[r²SCAN+rVV10] NH2/NH-terminated β-Si3N4(10-10) (4.5 NH2/nm², 4.5 NH/nm²), etch step (*N)3Si(OH) + H2O(g) + H2O(g) → (*N)2Si(OH)2 + *NH + H2O(g) (H2O breaking the Si-N back bond, with a second H2O as the proton's relay), supercell cross-section 1.32 nm²: position of the slab's highest occupied electronic level after the step and loss of any gaseous product (vacuum level set to zero) = -4.68 eV, vacuum-aligned lowest unoccupied level of the product slab, free of gaseous products = -0.73 eV, Δμ_⊥ per cell (outward positive, post-step minus pre-step surface, any gas product gone) = 0.18 e Å
[r²SCAN] InGaZnO4 (R3m) with Ta on 4% of the Ga sites (4.9×10²⁰ cm⁻³), crystal with Ga and Zn in separate layers, periodic array of neutral dopants, at the undoped r2SCAN lattice, no spin-orbit coupling (remark: the same calculation in HSE06 missed its lab check): Fermi level position with respect to the valence band edge (E_F − E_v) = 2.856 eV, shift of the absorption edge to higher energy = 1.114 eV, optical (conductivity) effective mass of electrons = 0.419 m₀, plasma energy E_p without background dielectric screening = 1.80 eV